DFT (r2SCAN) gives the Li$_{2}$RhGa(110) surface in F$\bar{4}$3m, No. 216 (8.4 Å thick) (remark: doubtful: it includes the strain energy of another functional's geometry) a specific surface energy of 1.11 J/m2. DFT (PBEsol) gives the B31 nickel monosilicide(100) surface (7.7 Å thick) a specific surface energy of 2.42 J/m2. SevenNet-l3i5 (machine-learned potential) predicts that the ordered Zr$_{0.5}$Ti$_{0.5}$Si(100) surface in Pmn2$_{1}$, No. 31 (7.5 Å thick) has a specific surface energy of 1.81 J/m2. DFT (r2SCAN) predicts that the Al$_{2}$InGa$_{3}$Sb$_{6}$(010) surface in Cm, No. 8 (19.7 Å thick) has a specific surface energy of 0.60 J/m2. DFT (PBE) gives the orthorhombic zinc silicon nitride(010) surface (12.6 Å thick) a specific surface energy of 1.91 J/m2. LAK gives the wurtzite aluminium nitride(10$\bar{1}$0) surface in P6$_{3}$mc, No. 186 (13.5 Å thick) (remark: doubtful: it includes the strain energy of another functional's geometry) a specific surface energy of 2.32 J/m2. DFT (PBEsol) predicts that the TiTaGe$_{2}$Si$_{2}$(100) surface in C2, No. 5 (4.3 Å thick) has a specific surface energy of 1.59 J/m2. PET-OMat-S (machine-learned potential) predicts that the hcp nickel(0001) surface (6.1 Å thick) has a specific surface energy of 1.97 J/m2. Experiment gives Ni (fcc, Fm-3m) a mean surface energy of 2.27 J/m² (best value, extrapolated to 0 K). SevenNet-l3i5 (machine-learned potential) predicts that the Hf$_{2}$TiC$_{3}$(010) surface in Immm, No. 71 (6.8 Å thick) has a specific surface energy of 2.03 J/m2. DFT (PBEsol) gives the NaCl-type caesium iodide(110) surface (10.8 Å thick) a specific surface energy of 0.15 J/m2. DFT (PBE) predicts that the (001) surface of CoB in Pnma (3.9 Å film) (remark: doubtful: it includes the strain energy of another functional's geometry) has a specific surface energy of 3.16 J/m2. PET-OMat-S (machine-learned potential) gives the (11-20) surface of In2NP in P3m1 (5.7 Å film) a specific surface energy of 0.55 J/m2. DFT (PBEsol) predicts that the (110) surface of rock-salt CsCl in Fm-3m (22.5 Å film) (remark: doubtful: it includes the strain energy of another functional's geometry) has a specific surface energy of 0.20 J/m2. DFT (PBEsol) predicts that the ordered AlP$_{0.4}$As$_{0.6}$(100) surface in I$\bar{4}$m2, No. 119 (4.0 Å thick) has a specific surface energy of 0.72 J/m2. DFT (PBE) gives the MnCoSi(001) surface in Pnma, No. 62 (13.6 Å thick) (remark: doubtful: it includes the strain energy of another functional's geometry) a specific surface energy of 2.51 J/m2. DFT (LDA) predicts that the (100) surface of Ir3Rh in I4/mmm (7.6 Å film) (remark: doubtful: it includes the strain energy of another functional's geometry) has a specific surface energy of 3.46 J/m2.